DFT results

SnPt4S10 [P-1], Rh substituting for Pt (site 2 of 2), 1 in 8 by r2SCAN+rVV10 => a 3.574 angstrom, lattice constant b 8.082 angstrom, c lattice constant 10.83 angstrom, doped-site bond distance d_avg, averaged over the 6 nearest neighbours 2.375 angstrom, ΔV/V (per-atom volumes) -3.543 %
SrMoF6 [Fm-3m, #225], Cl_F defect, 1/24 substitution by PBEsol => a 8.655 angstrom, mean dopant–nearest-neighbour distance 2.365 angstrom, ΔV/V (per-atom volumes) -1.390 %